First-principles data

[DFT (r2SCAN)] triclinic W4V5Nb2 (P-1): 400–700 nm absorption cross section per volume of a sphere in water in the small-particle limit = 11 μm²/μm³, 700–1350 nm absorption cross section per volume of a sphere in water in the small-particle limit = 4.4 μm²/μm³
[DFT (r2SCAN)] Tm3Ir (Pnma): 400–700 nm absorption cross section per volume of a sphere in water in the small-particle limit = 17 μm²/μm³, 700–1350 nm absorption cross section per volume of a sphere in water in the small-particle limit = 6.4 μm²/μm³
[DFT (r2SCAN)] hexagonal PdSc6Si2 (P-62m): 400–700 nm absorption cross section per volume of a sphere in water in the small-particle limit = 17 μm²/μm³, 700–1350 nm absorption cross section per volume of a sphere in water in the small-particle limit = 6.9 μm²/μm³
[DFT (r2SCAN)] Nb3P2 (Pnma): 400–700 nm absorption cross section per volume of a sphere in water in the small-particle limit = 13 μm²/μm³, 700–1350 nm absorption cross section per volume of a sphere in water in the small-particle limit = 4.7 μm²/μm³
[DFT (r2SCAN)] cubic ZnNi4Sc (F-43m): 400–700 nm absorption cross section per volume of a sphere in water in the small-particle limit = 20 μm²/μm³, 700–1350 nm absorption cross section per volume of a sphere in water in the small-particle limit = 3.5 μm²/μm³
[r²SCAN+rVV10] BiSn2Te3 (Immm): 400–700 nm absorption cross section per volume of a sphere in water in the small-particle limit = 8.7 μm²/μm³, 700–1350 nm absorption cross section per volume of a sphere in water in the small-particle limit = 2.7 μm²/μm³
[DFT (r2SCAN)] tetragonal Au2Pd5Fe (I4/mmm): 400–700 nm absorption cross section per volume of a sphere in water in the small-particle limit = 17 μm²/μm³, 700–1350 nm absorption cross section per volume of a sphere in water in the small-particle limit = 3.9 μm²/μm³
[DFT (r2SCAN)] tetragonal Ru3ZrSc2 (P4/mmm): 400–700 nm absorption cross section per volume of a sphere in water in the small-particle limit = 12 μm²/μm³, 700–1350 nm absorption cross section per volume of a sphere in water in the small-particle limit = 8.6 μm²/μm³
[DFT (r2SCAN)] tetragonal Fe2Mn (I4/mmm): 400–700 nm absorption cross section per volume of a sphere in water in the small-particle limit = 13 μm²/μm³, 700–1350 nm absorption cross section per volume of a sphere in water in the small-particle limit = 3.1 μm²/μm³
[DFT (r2SCAN)] hexagonal SnAuNd (P63mc): 400–700 nm absorption cross section per volume of a sphere in water in the small-particle limit = 13 μm²/μm³, 700–1350 nm absorption cross section per volume of a sphere in water in the small-particle limit = 2.3 μm²/μm³
[DFT (r2SCAN)] Sr2AgSn3 (Fmmm): 400–700 nm absorption cross section per volume of a sphere in water in the small-particle limit = 14 μm²/μm³, 700–1350 nm absorption cross section per volume of a sphere in water in the small-particle limit = 5.1 μm²/μm³
[DFT (r2SCAN)] orthorhombic dicobalt phosphide (Pnma): 400–700 nm absorption cross section per volume of a sphere in water in the small-particle limit = 12 μm²/μm³, 700–1350 nm absorption cross section per volume of a sphere in water in the small-particle limit = 3.9 μm²/μm³